Computed values

According to r2SCAN, PdSn2 in Pnnm (remark: without LO-TO splitting) has a highest-frequency Γ mode without LO–TO splitting of 184 1/cm. According to HSE06, Mg3AuAl3Si2 in P-62m (remark: doubtful: it includes the strain energy of another functional's geometry) has a heat of formation of -0.26 eV per atom. According to r2SCAN, NaRb2TlF6 in R-3 (-1.5% biaxial strain in the (0001) plane) has a unit-cell parameter a of 6.136 Å, a c-axis length of 15.41 Å, a crystal density of 5.079 g cm⁻³, an average distance from each atom to its closest neighbor of 2.329 Å, a minimum distance from Na to its nearest neighbors of 2.221 Å and a maximum first-shell bond length around sodium of 2.221 Å. At the LDA level, ordered Ge0.5Si0.5S2 in I-4 (remark: doubtful: it includes the strain energy of another functional's geometry) shows a heat of formation of -0.57 eV per atom. At the HSE06 level, Hf5Au in P4/mmm shows a DOS within ~0.2 eV of EF of 0.721 states/eV per atom. At the HSE06 level, SrYScTe4 in P2/m shows an atomic volume of 36.0 Å^3/atom. According to PBEsol, BaIrGe in P4/nmm (+3% biaxial strain in the (001) plane, other dimensions held) has a lowest ω_opt(Γ) (< 0 if imaginary) of 66.68 1/cm. At the r2SCAN+D3(BJ) level, CaAgSCl in R-3m shows a calculated minimum direct band gap of 2.273 eV. At the PBEsol level, NiIr5 in P-6m2 shows a room-temperature resistivity of 12.3 micro-ohm cm. At the LDA level, K3LuBr6 in C2/m shows a calculated minimum direct band gap of 4.043 eV. At the PBEsol level, HfTiAg4Al2 in P-6m2 shows a DOS within ~0.2 eV of EF of 0.484 states/eV per atom, a Hill-averaged shear modulus GH of 51.94 GPa, a Young's modulus (Voigt–Reuss–Hill average) of 137.1 GPa, a C11 of 197.5 GPa, a C12 of 106.0 GPa and a C13 of 76.51 GPa. At the r2SCAN level, InGa2B2P5 in R3m shows a harmonic average of the effective mass of holes over crystal directions of 0.329 mₑ. According to HSE06, SnB2O3F2 in P31m has an electron effective mass of 1.07 mₑ. At the r2SCAN level, CdHg2S3 in Imm2 shows a crystal density of 6.537 g cm⁻³, an average distance from each atom to its closest neighbor of 2.551 Å, a unit-cell parameter a of 4.185 Å, a cell length b of 12.54 Å, a c-axis length of 5.903 Å and a mean Cd-site bond distance (CN = 4) of 2.545 Å. At the TM level, TiNbO4 in I-4m2 shows a calculated E_gap of 0.00 eV. At the r2SCAN level, FrKBr2 in R-3m shows an ε∞ (isotropic average) of 2.527, a long-wavelength index of refraction (isotropic average) of 1.590 and an optical anisotropy Δn (ne − no) of 0.012.